Relaxed structures from a DFT study of Fe on Ga's site at the Ga core of the perfect 60° dislocation in GaAs (F-43m)

They can include metastable forms and reference structures, such as a clean host or a free molecule. Learned potentials proposed many of the starting structures, and made any amorphous part.

The defect in the dipole's cell (As288FeGa287, net moment 5 μB), relaxed in r2SCAN:
576
Lattice="18.9511 -19.7375 -0.8986 22.6495 19.7375 0.508 0 0 16.0337" pbc="T T T"
As 24.827 -0.43 -0.229
As 23.018 -3.707 0.012
Ga 18.337 -2.881 -0.001
Ga 25.323 -2.868 0.014
Ga 23.182 -6.171 0.141
As 16.101 -3.755 0.087
As 20.645 -16.859 0.21
Ga 23.026 -16.025 0.207
As 23.19 -13.558 0.236
As 25.608 -10.274 0.231
Ga 20.928 -9.452 0.223
As 20.876 -6.991 0.163
As 27.959 -6.92 0.206
Ga 16.268 -6.196 0.224
As 30.338 -3.433 0.187
Ga 16.117 -16.035 0.268
As 16.275 -13.581 0.327
Ga 25.554 -12.766 0.252
Ga 18.579 -12.741 0.266
As 18.624 -10.285 0.267
Ga 27.954 -9.44 0.27
Ga 30.3 -5.99 0.271
Ga 14.069 -9.483 0.386
As 14.012 -7.06 0.391
Ga 11.645 -3.017 0.418
As 11.139 -0.642 0.388
As 11.783 -10.291 0.512
Ga 32.876 -2.733 0.492
Ga 9.475 -6.369 0.623
As 7.162 -7.049 0.727
As 9.471 -3.987 0.747
As 40.427 -0.436 0.663
As 33.495 -0.31 0.733
Ga 35.908 0.449 0.693
As 36.451 2.872 0.834
Ga 5.17 -2.857 0.877
Ga 1.199 0.442 1.048
Fe 32.167 3.958 0.968
Ga 34.432 7.037 0.961
As 5.71 -0.44 1.074
Ga 8.136 0.33 1.069
As 8.823 2.743 1.139
As 32.121 6.326 1.083
As 29.937 3.156 1.185
Ga 27.563 7.079 1.245
Ga 29.815 10.281 1.167
Ga 11.358 3.45 1.265
As 11.316 6.002 1.25
Ga 13.651 6.923 1.327
As 13.657 9.445 1.275
As 27.522 9.498 1.261
Ga 16.002 10.271 1.349
Ga 25.331 13.59 1.342
Ga 25.449 3.745 1.417
As 18.406 6.152 1.408
As 25.315 6.19 1.357
Ga 20.711 6.983 1.405
As 20.669 9.444 1.377
Ga 22.973 10.282 1.353
As 23.027 12.738 1.381
As 16.064 12.76 1.353
Ga 18.424 13.558 1.396
As 25.503 16.042 1.42
As 14.446 -0.544 1.545
As 16.254 2.834 1.462
As 23.214 2.861 1.506
Ga 18.556 3.686 1.492
As 18.621 16.022 1.456
Ga 20.996 16.865 1.465
As 21.366 -0.44 1.75
Ga 16.675 0.385 1.668
Ga 23.621 0.422 1.732
As 28.276 -0.351 1.771
As 19.521 -3.716 2.025
Ga 21.796 -2.881 1.986
As 26.607 -3.653 2.063
Ga 14.934 -2.93 2.073
Ga 28.952 -2.767 2.12
Ga 30.262 0.925 2.081
Ga 19.536 -16.022 2.222
Ga 22.04 -12.734 2.241
As 22.094 -10.268 2.229
Ga 24.424 -9.452 2.225
As 17.422 -7.013 2.228
As 24.391 -6.976 2.161
Ga 19.7 -6.171 2.159
Ga 26.717 -6.135 2.186
As 17.198 -16.882 2.257
As 19.71 -13.563 2.262
Ga 15.18 -12.727 2.345
As 29.119 -10.318 2.294
Ga 17.484 -9.459 2.276
As 31.476 -6.886 2.306
As 15.2 -10.294 2.376
Ga 12.872 -6.264 2.413
As 12.751 -3.851 2.401
Ga 10.64 -9.52 2.54
Ga 33.854 -6.121 2.452
As 34.015 -3.635 2.501
As 10.615 -7.122 2.599
Ga 36.452 -2.861 2.567
As 36.97 -0.43 2.682
Ga 39.353 0.422 2.675
Ga 6.074 -6.207 2.756
Ga 8.461 -3.095 2.793
Ga 32.57 0.746 2.782
As 6.158 -3.776 2.856
Ga 35.439 3.796 2.852
As 35.537 6.217 2.943
As 2.271 -0.415 3.046
As 33.131 3.121 2.974
As 9.05 -0.728 3.096
Ga 4.651 0.436 3.076
As 5.206 2.864 3.107
Ga 7.654 3.62 3.138
Ga 30.995 7.123 3.096
Ga 28.749 3.916 3.187
As 7.761 6.112 3.162
As 28.715 6.322 3.237
Ga 10.14 6.89 3.234
As 30.964 9.524 3.152
As 12.669 2.705 3.308
As 24.113 9.457 3.35
Ga 12.488 10.32 3.258
Ga 26.393 10.308 3.281
As 26.425 12.743 3.329
Ga 13.147 0.234 3.428
As 26.592 2.914 3.431
Ga 14.989 3.636 3.423
As 14.879 6.122 3.355
As 21.883 6.16 3.414
Ga 17.207 6.966 3.398
Ga 24.161 7.008 3.364
As 17.18 9.444 3.361
Ga 19.509 10.264 3.381
As 19.571 12.73 3.398
Ga 21.901 13.565 3.395
Ga 24.432 16.89 3.44
As 19.767 2.858 3.521
Ga 22.041 3.704 3.494
As 22.097 16.023 3.459
As 17.9 -0.446 3.72
Ga 20.16 0.411 3.713
Ga 27.043 0.498 3.724
As 24.823 -0.432 3.781
As 23.017 -3.708 4.02
Ga 18.338 -2.88 4.007
Ga 25.322 -2.869 4.023
Ga 23.182 -6.172 4.149
As 16.102 -3.754 4.095
As 20.645 -16.859 4.217
Ga 23.026 -16.025 4.215
As 23.19 -13.558 4.244
As 25.608 -10.274 4.239
Ga 20.928 -9.452 4.231
As 20.875 -6.992 4.172
As 27.959 -6.919 4.214
Ga 16.269 -6.194 4.232
As 30.338 -3.433 4.196
Ga 16.117 -16.033 4.271
As 16.275 -13.58 4.334
Ga 25.555 -12.766 4.26
Ga 18.58 -12.74 4.274
As 18.624 -10.285 4.275
Ga 27.954 -9.439 4.279
Ga 30.3 -5.99 4.279
Ga 14.07 -9.478 4.395
As 14.013 -7.057 4.4
Ga 11.645 -3.017 4.427
As 11.139 -0.642 4.396
As 11.786 -10.286 4.522
Ga 32.878 -2.735 4.497
Ga 9.475 -6.369 4.631
As 7.162 -7.046 4.737
As 40.427 -0.436 4.67
As 33.507 -0.311 4.737
Ga 35.916 0.448 4.697
As 9.471 -3.987 4.755
As 36.449 2.873 4.836
Ga 5.17 -2.857 4.886
Ga 32.134 3.979 5.034
Ga 34.444 7.046 4.971
As 5.71 -0.44 5.082
Ga 8.136 0.33 5.078
Ga 1.199 0.442 5.056
As 8.823 2.743 5.147
As 32.13 6.366 5.077
As 29.899 3.119 5.166
Ga 29.813 10.284 5.179
Ga 11.358 3.45 5.274
As 11.316 6.002 5.259
Ga 13.652 6.923 5.335
Ga 27.558 7.082 5.257
As 13.657 9.445 5.283
As 27.52 9.501 5.271
Ga 25.442 3.745 5.429
As 18.406 6.152 5.416
As 25.312 6.19 5.366
Ga 20.711 6.983 5.413
As 20.669 9.444 5.385
Ga 16.002 10.272 5.357
Ga 22.973 10.282 5.361
As 23.027 12.738 5.389
As 16.064 12.761 5.361
Ga 18.424 13.557 5.405
Ga 25.331 13.59 5.35
As 25.503 16.041 5.429
As 16.254 2.834 5.471
As 23.209 2.861 5.516
Ga 18.556 3.686 5.5
As 18.621 16.022 5.465
Ga 20.996 16.865 5.473
As 14.447 -0.544 5.554
Ga 16.676 0.385 5.676
Ga 23.62 0.422 5.742
As 21.364 -0.441 5.759
As 28.274 -0.356 5.782
As 19.521 -3.717 6.033
Ga 21.796 -2.882 5.995
As 26.605 -3.656 6.071
Ga 14.934 -2.929 6.082
Ga 28.95 -2.769 6.129
Ga 30.269 0.907 6.072
Ga 19.535 -16.022 6.228
Ga 22.04 -12.734 6.249
As 22.094 -10.268 6.237
Ga 24.424 -9.453 6.233
As 17.422 -7.013 6.237
As 24.39 -6.977 6.17
Ga 19.7 -6.171 6.168
Ga 26.717 -6.137 6.194
As 17.197 -16.881 6.262
As 19.71 -13.564 6.27
As 29.119 -10.318 6.302
Ga 17.485 -9.459 6.285
As 31.476 -6.886 6.315
Ga 15.182 -12.728 6.354
As 15.2 -10.294 6.384
Ga 12.872 -6.263 6.422
As 12.751 -3.851 6.41
Ga 10.64 -9.519 6.549
Ga 33.854 -6.121 6.459
As 34.015 -3.634 6.509
As 10.615 -7.121 6.608
Ga 36.452 -2.86 6.575
As 36.972 -0.429 6.691
Ga 39.354 0.422 6.684
Ga 6.074 -6.206 6.766
Ga 8.461 -3.095 6.802
Ga 32.572 0.73 6.786
As 6.158 -3.775 6.865
Ga 35.463 3.792 6.867
As 33.173 3.084 6.995
As 35.54 6.213 6.952
As 9.049 -0.728 7.105
As 2.272 -0.415 7.054
Ga 4.65 0.436 7.085
As 5.206 2.864 7.115
Ga 7.654 3.62 7.146
Ga 30.995 7.121 7.105
Ga 28.757 3.91 7.188
As 7.76 6.112 7.17
As 28.717 6.316 7.242
Ga 10.14 6.89 7.242
As 30.965 9.521 7.16
As 12.669 2.705 7.317
Ga 12.488 10.319 7.266
Ga 26.392 10.31 7.291
As 26.425 12.744 7.339
Ga 13.147 0.234 7.436
As 26.596 2.915 7.437
Ga 14.989 3.636 7.432
As 14.879 6.122 7.363
As 21.882 6.16 7.423
Ga 17.207 6.966 7.407
Ga 24.16 7.009 7.374
As 17.18 9.443 7.369
As 24.112 9.458 7.359
Ga 19.509 10.264 7.389
As 19.572 12.729 7.406
Ga 21.901 13.565 7.403
Ga 24.433 16.89 7.448
As 19.766 2.858 7.531
Ga 22.039 3.704 7.505
As 22.097 16.023 7.468
As 17.9 -0.446 7.729
Ga 20.159 0.411 7.722
Ga 27.044 0.499 7.734
As 24.824 -0.433 7.789
As 23.017 -3.708 8.029
Ga 18.337 -2.88 8.015
Ga 25.322 -2.87 8.031
As 16.102 -3.754 8.104
As 20.645 -16.859 8.224
Ga 23.026 -16.025 8.222
As 25.608 -10.275 8.247
Ga 20.929 -9.452 8.239
As 20.875 -6.992 8.18
As 27.959 -6.92 8.223
Ga 16.269 -6.194 8.241
Ga 23.182 -6.172 8.158
As 30.337 -3.435 8.204
Ga 16.126 -16.034 8.283
As 16.277 -13.58 8.343
As 23.19 -13.558 8.253
Ga 25.554 -12.766 8.268
Ga 18.581 -12.74 8.282
As 18.625 -10.285 8.284
Ga 27.954 -9.44 8.287
Ga 30.3 -5.992 8.288
Ga 14.07 -9.479 8.404
As 14.013 -7.057 8.408
Ga 11.645 -3.017 8.435
As 11.139 -0.642 8.404
As 11.786 -10.288 8.53
Ga 32.877 -2.739 8.507
Ga 9.475 -6.368 8.64
As 7.162 -7.048 8.746
As 40.429 -0.436 8.678
As 33.503 -0.319 8.747
Ga 35.915 0.445 8.707
As 9.471 -3.986 8.764
As 36.464 2.868 8.849
Ga 5.17 -2.857 8.895
Ga 32.137 3.973 9.026
Ga 34.446 7.044 8.979
As 5.709 -0.44 9.091
Ga 8.135 0.33 9.086
Ga 1.2 0.443 9.064
As 32.132 6.36 9.084
As 8.823 2.743 9.156
As 29.902 3.114 9.171
Ga 29.814 10.282 9.187
Ga 11.358 3.45 9.282
As 11.316 6.002 9.267
Ga 13.651 6.923 9.343
Ga 27.562 7.079 9.264
As 13.657 9.445 9.291
As 27.522 9.498 9.278
Ga 25.445 3.745 9.436
As 18.406 6.152 9.426
As 25.314 6.189 9.374
Ga 20.711 6.983 9.423
As 20.669 9.444 9.395
Ga 16.002 10.271 9.364
Ga 22.973 10.282 9.371
As 23.027 12.739 9.399
As 16.064 12.759 9.368
Ga 18.424 13.557 9.412
Ga 25.331 13.591 9.36
As 25.502 16.042 9.438
As 16.254 2.834 9.48
As 23.211 2.861 9.525
Ga 18.556 3.686 9.511
As 18.622 16.021 9.472
Ga 20.997 16.865 9.481
As 14.447 -0.544 9.562
Ga 16.676 0.386 9.685
As 21.365 -0.441 9.767
As 28.275 -0.357 9.791
Ga 23.62 0.421 9.75
As 19.521 -3.717 10.042
Ga 21.796 -2.882 10.003
As 26.605 -3.656 10.08
Ga 14.934 -2.929 10.09
Ga 28.95 -2.77 10.137
Ga 30.27 0.905 10.085
Ga 19.54 -16.022 10.238
As 22.094 -10.268 10.246
Ga 24.424 -9.453 10.242
As 17.422 -7.013 10.245
As 24.39 -6.977 10.178
Ga 19.7 -6.171 10.176
Ga 26.717 -6.137 10.203
As 17.205 -16.883 10.272
As 19.711 -13.563 10.279
Ga 22.04 -12.734 10.258
As 29.118 -10.319 10.31
Ga 17.485 -9.459 10.293
As 31.476 -6.887 10.323
Ga 15.183 -12.729 10.363
As 15.201 -10.295 10.392
Ga 12.872 -6.264 10.43
As 12.751 -3.851 10.418
Ga 33.854 -6.125 10.467
As 34.017 -3.642 10.516
Ga 10.641 -9.52 10.558
As 10.615 -7.122 10.616
Ga 36.453 -2.863 10.583
As 36.974 -0.433 10.697
Ga 39.356 0.421 10.691
Ga 6.074 -6.208 10.775
Ga 8.461 -3.095 10.81
Ga 32.575 0.726 10.797
As 6.158 -3.776 10.874
Ga 35.468 3.79 10.874
As 33.178 3.081 10.989
As 35.541 6.212 10.961
As 9.049 -0.728 11.113
As 2.27 -0.414 11.063
Ga 4.649 0.437 11.094
As 5.204 2.864 11.124
Ga 30.999 7.115 11.115
Ga 7.653 3.62 11.155
Ga 28.762 3.909 11.195
As 7.76 6.112 11.179
As 28.719 6.315 11.25
As 30.967 9.517 11.167
As 12.669 2.705 11.325
Ga 10.139 6.889 11.25
Ga 12.487 10.319 11.275
Ga 26.394 10.308 11.299
As 26.425 12.743 11.347
Ga 13.147 0.234 11.444
As 26.6 2.915 11.445
Ga 14.989 3.636 11.441
As 14.879 6.122 11.372
As 21.884 6.16 11.432
Ga 17.206 6.966 11.415
Ga 24.162 7.008 11.382
As 17.179 9.444 11.378
As 24.113 9.457 11.367
Ga 19.508 10.264 11.398
As 19.571 12.73 11.415
Ga 21.9 13.566 11.412
As 19.769 2.858 11.54
Ga 22.044 3.704 11.515
As 22.096 16.024 11.476
Ga 24.432 16.891 11.457
As 17.901 -0.446 11.737
Ga 20.16 0.411 11.73
Ga 27.044 0.498 11.743
As 24.824 -0.433 11.797
As 23.017 -3.708 12.037
Ga 18.338 -2.88 12.024
Ga 25.322 -2.87 12.039
As 16.102 -3.754 12.112
As 20.645 -16.859 12.236
Ga 23.026 -16.025 12.232
Ga 20.929 -9.452 12.248
As 20.875 -6.992 12.189
As 27.958 -6.921 12.231
Ga 16.269 -6.194 12.249
Ga 23.182 -6.172 12.166
As 30.338 -3.436 12.212
Ga 16.13 -16.034 12.29
As 23.19 -13.558 12.262
Ga 25.554 -12.766 12.277
Ga 18.58 -12.74 12.291
As 18.624 -10.285 12.292
As 25.608 -10.275 12.256
Ga 27.954 -9.44 12.296
Ga 30.3 -5.992 12.296
As 16.276 -13.58 12.353
Ga 14.07 -9.48 12.412
As 14.013 -7.058 12.416
Ga 11.645 -3.018 12.443
As 11.139 -0.643 12.411
As 11.787 -10.289 12.538
Ga 32.879 -2.746 12.512
Ga 9.476 -6.369 12.648
As 40.426 -0.435 12.689
As 33.512 -0.331 12.749
Ga 35.919 0.442 12.713
As 7.163 -7.051 12.754
As 9.471 -3.987 12.772
Ga 5.17 -2.856 12.903
As 36.471 2.865 12.853
Ga 32.151 3.962 13.025
Ga 34.445 7.043 12.988
As 5.709 -0.44 13.099
Ga 8.135 0.33 13.095
Ga 1.198 0.443 13.073
As 32.135 6.353 13.094
As 8.823 2.743 13.164
As 29.908 3.118 13.18
Ga 29.816 10.278 13.194
Ga 11.358 3.45 13.291
As 11.315 6.002 13.275
Ga 27.564 7.078 13.272
As 13.657 9.445 13.3
As 27.523 9.498 13.287
Ga 25.456 3.745 13.447
As 18.406 6.152 13.433
As 25.316 6.189 13.383
Ga 13.651 6.923 13.352
Ga 20.711 6.983 13.43
As 20.669 9.444 13.402
Ga 16.002 10.272 13.374
Ga 22.973 10.282 13.378
As 23.027 12.739 13.406
As 16.063 12.76 13.378
Ga 18.423 13.558 13.422
Ga 25.331 13.59 13.367
As 25.502 16.042 13.446
As 16.254 2.834 13.488
As 23.22 2.862 13.535
Ga 18.556 3.686 13.518
As 18.62 16.022 13.482
Ga 20.995 16.865 13.491
As 14.447 -0.544 13.571
Ga 16.676 0.385 13.693
As 21.366 -0.44 13.775
As 28.277 -0.356 13.797
Ga 23.622 0.422 13.759
Ga 21.797 -2.881 14.011
As 19.521 -3.716 14.05
As 26.606 -3.656 14.088
Ga 14.934 -2.93 14.098
Ga 28.95 -2.769 14.144
Ga 30.276 0.905 14.08
Ga 19.536 -16.022 14.248
Ga 24.424 -9.453 14.25
As 24.39 -6.977 14.187
Ga 19.7 -6.171 14.185
Ga 26.717 -6.136 14.211
As 17.199 -16.882 14.285
As 19.71 -13.564 14.288
Ga 22.04 -12.734 14.267
As 22.094 -10.268 14.254
As 29.119 -10.318 14.319
Ga 17.484 -9.46 14.302
As 17.422 -7.014 14.254
As 31.476 -6.886 14.332
Ga 15.178 -12.731 14.372
As 15.2 -10.296 14.401
Ga 12.872 -6.264 14.438
As 12.751 -3.851 14.427
Ga 33.853 -6.121 14.479
As 34.014 -3.636 14.529
Ga 10.641 -9.519 14.565
As 10.615 -7.121 14.625
Ga 36.45 -2.861 14.593
As 36.968 -0.43 14.711
Ga 39.351 0.422 14.702
Ga 6.074 -6.207 14.781
Ga 8.461 -3.095 14.818
Ga 32.582 0.725 14.788
As 6.158 -3.776 14.881
Ga 35.461 3.782 14.872
As 33.17 3.078 15.003
As 35.537 6.206 14.97
As 9.05 -0.728 15.121
As 2.271 -0.414 15.071
Ga 4.65 0.436 15.102
As 5.205 2.864 15.133
Ga 31.006 7.11 15.129
Ga 7.654 3.62 15.163
Ga 28.786 3.912 15.214
As 7.76 6.112 15.187
As 30.969 9.515 15.176
As 12.668 2.705 15.333
As 28.722 6.318 15.258
Ga 10.139 6.889 15.259
Ga 12.487 10.319 15.283
Ga 26.394 10.308 15.306
Ga 14.989 3.636 15.449
As 14.879 6.122 15.38
As 21.883 6.16 15.439
Ga 17.206 6.966 15.424
Ga 24.162 7.008 15.39
As 17.179 9.444 15.387
As 24.113 9.457 15.375
Ga 19.508 10.264 15.406
As 19.571 12.73 15.423
As 26.425 12.743 15.355
Ga 21.9 13.565 15.42
Ga 13.146 0.234 15.453
As 19.768 2.858 15.547
As 26.617 2.919 15.459
Ga 22.041 3.704 15.52
As 22.096 16.023 15.485
Ga 24.432 16.89 15.465
As 17.9 -0.446 15.745
Ga 20.16 0.41 15.738
Ga 27.048 0.501 15.75
